r²SCAN+rVV10 gives SiMe3Cl adsorbed on GaN(10-10), with one F on each top Ga and one H on each top N (associative (non-dissociative) adsorption at 1.01 nm⁻²) (remark: at best metastable, as a reacted form is lower in r2SCAN+rVV10) a length of the shortest N-H···Cl H-bond, measured from the surface H atom to the acceptor of 2.60 Å and a largest change in Si-Cl bond length on adsorption of 0.025 Å.